First-principles data

GaCoRuZr (F-43m) was studied in hybrid DFT (HSE06), where its density of states within about 0.4 eV of the Fermi energy equals 0.058 states/eV per atom. W replacing Hf in Ir3HfCa2 (P6_3/mmc) (25% W) was studied in HSE12s, where its density of states within about 0.4 eV of the Fermi energy equals 0.437 states/eV per atom.